Task: estimate the SG4 result for the (110) surface of Ta3NbMo2 in P4/mmm (9.1 Å film).
Answer: average DOS within approximately ±0.2 eV of the Fermi level 0.986 states/eV per atom

Task: estimate the DFT (PBEsol) result for Cs₄BeAs₂ in R3̄m.
Answer: conduction-band effective mass 0.29 mₑ

Task: estimate the MACE-MPA-0 (machine-learned potential) result for a neutral Ti-on-Ta antisite (3-fold site) in Ti3Ta3C4Si2 in P-3m1 (48-atom cell, from the pure elements).
Answer: ΔEf -0.66 eV

Q: What does hybrid DFT (HSE06) give for Al₆N₂P₃As in Cm?
A: The computed bandgap energy is 1.18 eV.

Q: What does optPBE-vdW give for TlI₃ (001) in Pnma (9.6 Å slab) (remark: doubtful: it includes the strain energy of another functional's geometry)?
A: The surface formation energy is 0.18 J/m².

Q: What does DFT (r2SCAN) give for CdGa2SiAs4 in I-42m?
A: The bulk modulus K is 70 GPa.

Q: What does r2SCAN+D3(BJ)-ATM give for Si substituting for Cd in Cd2SnO4 in Pbam (1 in 8) (remark: doubtful: the moment doesn't fit the electron count, so bands are partly filled on this k-mesh)?
A: The computed maximum bandgap in the neighbourhood of the Fermi energy is 0.405 eV and the computed HOMO-LUMO gap is 0.000 eV.

Task: estimate the r2SCAN+SOC result for Ti₂GaC (112̄0) in R3m (4.6 Å slab).
Answer: average DOS within approximately ±0.2 eV of the Fermi level 0.797 states/eV per atom

Q: What does r2SCAN+rVV10 give for PdAgO₃ in Cmmm?
A: The average DOS within approximately ±0.4 eV of the Fermi level is 0.382 states/eV per atom.

Q: What does DFT (PBEsol) give for a film, in (110) orientation, of LaSb (~15 Å thick, outermost La replaced by Y)?
A: The average distance from each atom to its closest neighbor is 3.286 Å, the thickness d from the bottommost to the topmost atom is 11.76 Å and the nearest-neighbour distance from a substitution site to the rest of the slab is 3.141 Å.

Task: estimate the PET-OMAD-S (machine-learned potential) result for a neutral lanthanum-site vacancy (VLa) (next to 3 Bi and 3 Te) in La₆Bi₃SbTe₂ in C2/m (36 atoms per supercell, pure elements as reference).
Answer: ΔEf 2.37 eV

Q: What does DFT (r2SCAN) give for a neutral palladium-site vacancy (VPd) (next to 4 Mg, 4 Pd and 4 Pt) in Mg₂PtPd₃ in Cmmm (36-site supercell)?
A: The average displacement of first-nearest-neighbor atoms away from the defect site is -0.053 Å and the largest displacement magnitude among host-lattice atoms is 0.182 Å.

Q: What does DFT (PBEsol) give for V₄AlSe₈ (001) in F4̄3m (5.0 Å slab)?
A: The surface formation energy is 0.37 J/m².

Task: estimate the hybrid DFT (HSE06) result for Si substituting for Al (site 2 of 2) in Al4TiGeO10 in Amm2 (25% Si) (remark: doubtful: the moment doesn't fit the electron count, so bands are partly filled on this k-mesh).
Answer: computed maximum bandgap in the neighbourhood of the Fermi energy 3.921 eV, computed HOMO-LUMO gap 0.000 eV, net spin magnetisation per cell 0.500 Bohr magnetons and highest spin moment of any atom 0.472 Bohr magnetons

Task: estimate the DFT-LDA result for germanium substituting for arsenic (GeAs) in InAl₃N₃As in Pm (1 in every 4 substituted).
Answer: average DOS within approximately ±0.4 eV of the Fermi level 0.121 states/eV per atom

Q: What does GAM give for cadmium substituting for scandium (CdSc) (site 1 of 2) in MgSc₂SnN₄ in Pmm2 (1 in every 8 substituted) (remark: doubtful: the moment doesn't fit the electron count, so bands are partly filled on this k-mesh)?
A: The net spin magnetisation per cell is 0.630 Bohr magnetons and the highest spin moment of any atom is 0.103 Bohr magnetons.

Task: estimate the optB86b-vdW result for MgScRhPd (110) in F4̄3m (6.7 Å slab).
Answer: vacuum work function 4.18 eV

Q: What does TASK give for ScAsSe (001) in Pnma (4.5 Å slab)?
A: The EA is 4.73 eV.

Task: estimate the HISS result for the (100) surface of KCO2H in Cmcm (11.7 Å film).
Answer: EA 1.73 eV

Q: What does r2SCAN+rVV10 give for NbNiGe in Pnma?
A: The average DOS within approximately ±0.4 eV of the Fermi level is 0.585 states/eV per atom.

Q: What does hybrid DFT (HSE06) give for a film, in (010) orientation, of Ag₂SnSe₃ (film thickness ~13 Å, {110}-oriented with respect to the parent cubic axes) (remark: doubtful)?
A: The computed minimum vertical band gap is 0.329 eV.

Q: What does DFT (PBEsol) give for hafnium substituting for zirconium (HfZr) (site 2 of 3) in Zr₇TiN₈ in P4/mmm (1 in every 14 substituted)?
A: The average DOS within approximately ±0.4 eV of the Fermi level is 0.332 states/eV per atom.

Q: What does hybrid DFT (HSE06) give for Hf₂CoSi₂ (010) in C2/m (7.7 Å slab)?
A: The vacuum work function is 4.38 eV.

Task: estimate the AM05 result for gallium substituting for boron (GaB) (site 3 of 4) in FeCo₂NiB₄ in Pm (1 in every 16 substituted) (remark: doubtful: it includes the strain energy of another functional's geometry).
Answer: substitution energy 2.84 eV